Computed values

Formula & Space group & System & Theory & Remark & Average electron effective mass [m₀] \\
\hline
ordered Si$_{1.5}$Ge$_{0.5}$C & #36 & - & PBEsol & - & 0.30 \\
C$_{6}$H$_{5}$FN$_{2}$ & #2 & at 4 GPa & GLLB-SC & doubtful & 4.74 \\
MgCd$_{3}$S$_{2}$Te$_{2}$ & #25 & - & LMBJ & - & 0.22 \\
SBN50 (BaSrNb$_{4}$O$_{12}$) & #10 & +2.4% biaxial strain in the (100) plane, other dimensions held & r2SCAN & - & 0.84 \\
NbRb$_{3}$SeTe$_{3}$ & #160 & - & rSCAN & - & 1.02 \\
CuCNSe & #186 & - & r2SCAN & doubtful & 0.54 \\
rhodochrosite (manganese carbonate) & - & +2% uniaxial strain along [0001] & PBEsol & - & 1.49 \\
Ge$_{2}$N$_{2}$O & #36 & -1% uniaxial strain along [010] & LDA & - & 0.35 \\
Cd$_{3}$MgSTe$_{3}$ & #156 & - & PBEsol & - & 0.10 \\
cubic cesium lead chloride & - & - & PBEsol & - & 0.25 \\
C$_{10}$H$_{9}$BrN$_{2}$O & #2 & - & rVV10 & - & 3.05 \\
In$_{2}$CS & #122 & - & TASK & - & 0.13 \\